Calculated properties

Calculations on an In atom (bonded to 6 O at 2.05 to 2.39 Å) in amorphous oxide of In and Zn in the atomic ratio 5:1 (defect-free, quenched sample 6) with r2SCAN with semicore states (remark: such values missed their lab check, which had only other elements; a learned potential made the glass) yield a quadrupole coupling C_Q of ¹¹⁵In of -175 MHz.